At the DFT (r2SCAN) level, LaScNi10 [Pmmm] shows an average Bader volume per La atom of 19.1 Å^3, an average Bader volume per Sc atom of 10.8 Å^3 and an average Bader volume per Ni atom of 12.9 Å^3.
According to DFT (r2SCAN), Bi2CmO4I [P4/mmm] has an average Bader volume per Bi atom of 20.7 Å^3, a mean Bader volume per curium atom of 16.6 Å^3, an average Bader volume per O atom of 13.6 Å^3 and an average Bader volume per I atom of 40.9 Å^3.
At the DFT (r2SCAN) level, Na4Np3PuS8 [R-3m] shows an average Bader volume per Na atom of 9.6 Å^3, an average Bader volume per Np atom of 20.9 Å^3, an average Bader volume per Pu atom of 20.7 Å^3 and an average Bader volume per S atom of 32.8 Å^3.
According to DFT (r2SCAN), Y3FeB7 [Cmcm] has an average Bader volume per Y atom of 13.6 Å^3, an average Bader volume per Fe atom of 10.4 Å^3 and an average Bader volume per B atom of 10.5 Å^3.
At the r2SCAN+rVV10 level, Rb3Pb2CeSe6 [C2/m] shows an average Bader volume per Rb atom of 28.8 Å^3, an average Bader volume per Pb atom of 25.2 Å^3, an average Bader volume per Ce atom of 19.9 Å^3 and an average Bader volume per Se atom of 38.1 Å^3.
According to DFT (r2SCAN), Zr6Pd2O [P21/c] has an average Bader volume per Zr atom of 18.6 Å^3, an average Bader volume per Pd atom of 25.7 Å^3 and an average Bader volume per O atom of 11.1 Å^3.
At the DFT (r2SCAN) level, Ba8CaB6N12 [Pm-3m] shows an average Bader volume per Ba atom of 25.3 Å^3, an average Bader volume per Ca atom of 12.8 Å^3, an average Bader volume per B atom of 4.0 Å^3 and an average Bader volume per N atom of 21.4 Å^3.
According to DFT (r2SCAN), Ba2CuAu4Ga3 [P-4m2] has an average Bader volume per Ba atom of 25.4 Å^3, an average Bader volume per Cu atom of 16.0 Å^3, an average Bader volume per Au atom of 26.7 Å^3 and an average Bader volume per Ga atom of 17.1 Å^3.
According to DFT (r2SCAN), Zr4FeZn3 [P4/mmm] has an average Bader volume per Zr atom of 16.2 Å^3, an average Bader volume per Fe atom of 19.1 Å^3 and an average Bader volume per Zn atom of 19.8 Å^3.
According to DFT (r2SCAN), TiCu6Al6 [Immm] has an average Bader volume per Ti atom of 12.5 Å^3, an average Bader volume per Cu atom of 16.7 Å^3 and an average Bader volume per Al atom of 10.5 Å^3.
At the DFT (r2SCAN) level, La2SnS5 [Pbam] shows an average Bader volume per La atom of 20.1 Å^3, an average Bader volume per Sn atom of 15.2 Å^3 and an average Bader volume per S atom of 25.3 Å^3.
According to DFT (r2SCAN), Sc5Pd2 [Ibam] has an average Bader volume per Sc atom of 13.8 Å^3 and an average Bader volume per Pd atom of 38.8 Å^3.